Computed values

We ran DFT-PBEsol on LaScB2O6 (R-3) (-1.5% uniaxial strain along [11-20]) and found that its cell volume per atom is 12 Å3/atom.
When ZnGa₂Se₄ (zinc gallium selenide) (Ama2) (+1% biaxial strain in the (001) plane) is calculated with DFT-PBEsol, the cell volume per atom is 24 Å3/atom.
We ran DFT-r2SCAN on LaN (Fm-3m) (on the lattice of TmN) and found that its electronic density of states near the Fermi level (within about 0.2 eV) is 0.327 states/eV per atom.
We ran DFT-PBEsol on the hafnium zirconium selenide HfZrSe₄ (P2₁/m) (-1% uniaxial strain along [100]) and found that its me* is 0.34 m₀.